Within HSE06 + one-dimensional multiphonon theory, the point defect Ruᵢ in 4H-SiC (P6₃mc, no. 186) (overall spin moment 1 μB when the defect charge is -1, 0 μB when it is -2) (remark: the carrier changes its orbital on the way; such values missed their lab check badly, and real capture can be far faster) is found to have a direct multiphonon capture cross-section at 300 K (electron capture at charge -1) of 1e-16 cm², a direct multiphonon capture cross-section at 150 K (electron capture at charge -1) of 2.7e-17 cm², a direct multiphonon capture cross-section at 450 K (electron capture at charge -1) of 1.8e-16 cm², a direct multiphonon capture coefficient at 300 K (electron capture at charge -1) of 2e-09 cm³/s and an activation energy of the capture cross-section near 300 K (electron capture at charge -1) of 0.04 eV.

W_Hf-Hᵢ in m-HfO₂ (overall spin moment 1 μB when the defect charge is -2, 0 μB when it is -3) was studied in r2SCAN + one-dimensional multiphonon theory with HSE06 coupling (remark: such values missed their lab check badly, and real capture can be far faster), where its direct multiphonon capture cross-section at 300 K (electron capture at charge -2) equals 3.8e-20 cm².